| compound | space group | functional | shear elastic modulus [GPa] | tensile modulus [GPa] | Poisson's coefficient ν | calculated density [g/cc] | bulk modulus of elasticity [GPa] | universal anisotropic index |
|---|---|---|---|---|---|---|---|---|
| Ca₂Ni₄SnSi | P3̄m1 | DFT (r2SCAN) | 36.8 | 95.0 | 0.29 | 5.24 | 69.6 | 1.9 |